Calculated properties

Compound  Space group  Method  Result
Rb3Pr2AcTe6  C2/m  r2SCAN+rVV10  effective mass of electrons along the crystallographic b axis 0.44 m_e; effective mass of electrons at an angle of 4° to the crystallographic a axis 0.46 m_e; electron effective mass in a direction tilted 4 degrees from the perpendicular to the ab plane 0.71 m_e
SrAs2O4  C2, No. 5  r2SCAN+rVV10  m_e*[001] 0.74 m_e; effective mass of electrons along the crystallographic b axis 2.3 m_e
Tl2NiPd3Se6  P-3m1, No. 164  DFT (r2SCAN)  ab-plane effective electron mass 0.35 m_e; m_e*[001] 0.24 m_e
C18H14N2O  C2/c, No. 15  r2SCAN+rVV10  effective mass of electrons at an angle of 2° to the crystallographic c axis 6.3 m_e; effective mass of electrons along the crystallographic b axis 23 m_e
SrAgBeF5  Cmcm, No. 63  DFT (r2SCAN)  m_e*[001] 0.58 m_e; effective mass of electrons along the crystallographic b axis 0.72 m_e; effective electron mass in the a direction 0.81 m_e
Sr3Fe2N4  Pnna  DFT (r2SCAN)  effective mass of electrons along the crystallographic b axis 9.7 m_e; effective electron mass in the a direction 14 m_e; m_e*[001] 25 m_e
C15H12O2  P2_1, No. 4  r2SCAN+rVV10  effective mass of electrons at an angle of 7° to the crystallographic a axis 2.4 m_e; effective mass of electrons along the crystallographic b axis 2.4 m_e; electron effective mass in a direction tilted 7 degrees from the perpendicular to the ab plane 4.7 m_e
Cs2La2HfS6  C2/m, No. 12  r2SCAN+rVV10  effective mass of electrons along the crystallographic b axis 0.51 m_e; m_e* (4° from [101]) 0.80 m_e; m_e* (7° from [10−1]) 2.5 m_e
C32H36AsClNO4Rh  P1, No. 1  r2SCAN+rVV10  m_e* (15° from [10−1]) 7.2 m_e; m_e* (12° from [1−11]) 14 m_e; m_e* (18° from [011]) 34 m_e
Fe2GaO2(BO3)  Pbam, No. 55  r2SCAN+U  m_e*[001] 0.40 m_e; effective electron mass in the a direction 0.46 m_e; effective mass of electrons along the crystallographic b axis 0.47 m_e
BaCu2GeS4  I-42m  DFT (r2SCAN)  ab-plane effective electron mass 0.41 m_e; m_e*[001] 0.48 m_e
YAgF4  Pnma, No. 62  DFT (r2SCAN)  effective electron mass in the a direction 0.64 m_e; effective mass of electrons along the crystallographic b axis 0.65 m_e; m_e*[001] 0.83 m_e
Cs2MoC2O4S5  Pna2_1, No. 33  DFT (r2SCAN)  m_e*[001] 7.7 m_e; effective mass of electrons along the crystallographic b axis 17 m_e; effective electron mass in the a direction 21 m_e
C12H14Cl2O5S  P-1, No. 2  r2SCAN+rVV10  effective electron mass in the a direction 1.2 m_e; effective mass of electrons at an angle of 15° to the crystallographic c axis 39 m_e
Ba3MnTi2O8  P-3m1, No. 164  r2SCAN+U  ab-plane effective electron mass 1.8 m_e; m_e*[001] 1.5 m_e
C18H20CuN6O14  P-1  r2SCAN+rVV10  effective mass of electrons at an angle of 5° to the crystallographic c axis 3.2 m_e; m_e* (17° from [110]) 8.4 m_e; CB effective mass m_e* at 19° from the a* direction 24 m_e